Computed values

Mg2CrSbO6 [P21/m] by r²SCAN+U and HSE06 (remark: has imaginary modes) → electronic contribution to the dielectric constant 3.93, refractive index (RI) 1.98, linear birefringence 0.050, reflectance R (hν < Eg) 0.109, electronic polarizability 12.0 Å³ per formula unit, highest LO frequency of the IR-active modes 805 cm⁻¹
Be2SnSiAs4 [I-4], holes by r²SCAN+SOC (remark: The undoped crystal's own electrons and holes change the coefficient by 10 μV/K or more up to 10¹⁸ per cm³ at 900 K, and the second set's often at heavier doping and lower temperature too. Those values hang on the gap, and on giving electrons and holes the same relaxation time. r2SCAN usually makes a gap too narrow. HSE06 gives these bands a gap of 1.20 eV) → Seebeck coefficient (1e+18 cm⁻³ doping, 900 K) 569 μV K⁻¹, Seebeck coefficient (1e+19 cm⁻³ doping, 900 K) 414 μV K⁻¹, Seebeck coefficient (1e+20 cm⁻³ doping, 900 K) 235 μV K⁻¹, Seebeck coefficient (1e+21 cm⁻³ doping, 900 K) 103 μV K⁻¹
CaZn(CO3)2 [R-3], electrons by r²SCAN+SOC → Seebeck coefficient (1e+18 cm⁻³ doping, 900 K) -651 μV K⁻¹, Seebeck coefficient (1e+19 cm⁻³ doping, 900 K) -454 μV K⁻¹, Seebeck coefficient (1e+20 cm⁻³ doping, 900 K) -259 μV K⁻¹, Seebeck coefficient (1e+21 cm⁻³ doping, 900 K) -95 μV K⁻¹
LuP3O9 [#9] by r2SCAN → position of the strongest Raman peak 1201 cm⁻¹, Raman peak area percent (strongest line) 22, scattering efficiency of the strongest Raman-active phonon 37 ×10⁻⁹ per cm per sr, differential Raman cross section per unit volume summed over all lines 170 ×10⁻⁹ per cm per sr, mean optical dielectric constant 2.47
Ga2AuCuO4 [#187] by r2SCAN (remark: signs depend on the cell's orientation) → electronic contribution to the electro-optic coefficient r22 -0.10 pm/V
perovskite CrScO3 by r²SCAN+U (remark: without LO-TO splitting) → highest-frequency Γ mode without LO–TO splitting 714 cm⁻¹
ScAgP2S6 [#163] by r²SCAN+rVV10 → one-dimensional rms displacement of Ag atoms at 0 K 0.067 Å, one-dimensional rms displacement of Sc atoms at 0 K 0.049 Å, one-dimensional rms displacement of P atoms at 0 K 0.047 Å, one-dimensional rms displacement of S atoms at 0 K 0.055 Å
ScCuTe2 [#160], electron carriers by r²SCAN+SOC (remark: The undoped crystal's own electrons and holes change the coefficient by 10 μV/K or more up to 10²⁰ per cm³ at 300 K, up to 10²⁰ at 600 K and up to 10²¹ at 900 K, and the second set's often at heavier doping and lower temperature too. Those values hang on the overlap, and on giving electrons and holes the same relaxation time. r2SCAN can close a real gap. HSE06 gives these bands a gap of 0.40 eV) → Seebeck coefficient (1e+18 cm⁻³ doping, 900 K) -7 μV K⁻¹, Seebeck coefficient (1e+19 cm⁻³ doping, 900 K) -14 μV K⁻¹, Seebeck coefficient (1e+20 cm⁻³ doping, 900 K) -76 μV K⁻¹, Seebeck coefficient (1e+21 cm⁻³ doping, 900 K) -139 μV K⁻¹